Computed values

Ba₂CuAgSb₂ [P6̄m2, #187] by HSE06 hybrid DFT => computed band gap 0.49 eV
BiGaSeO6 [P312] by SCAN+rVV10 => formation energy -1.30 eV per atom
GeTa2C2Sn [I-4m2] by PET-MAD-S 1.6 (machine-learned potential) (remark: doubtful: it relaxed to a cell whose proportions differ from the given one's by over 8%) => volume 17.8 Å³ per atom
Ni3HgAlGa [Pmmm] by vdW-DF3-opt1 => computed band gap 0.00 eV
Pb₄H₆Cl₁₀Si₄ [P1̄, #2], under 1.5 GPa by rVV10 => mean electron effective mass 0.50 electron masses
Pd₂Pb [P6₃/mmc, #194], (0001)-plane biaxial strain: +2%, cell clamped out of plane by r2SCAN meta-GGA => computed band gap 0.00 eV
hexagonal Mn₃Sn, under 2 GPa by GGA-PBEsol => density of states within about 0.2 eV of the Fermi level 1.077 states/eV per atom, spin polarisation near the Fermi level 27.33 %, shear modulus (Hill average) 79.57 GPa, Young's modulus (Hill average) 208.2 GPa, elastic constant C11 290.5 GPa, elastic constant C12 139.2 GPa
Cd₄HgTe₂Se₃ [Cm, #8], +1.5% isotropic strain within the (100) plane by r2SCAN meta-GGA => energy relative to the unstrained cell 2.976 meV/atom, mean in-plane stress, positive in tension 1.087 GPa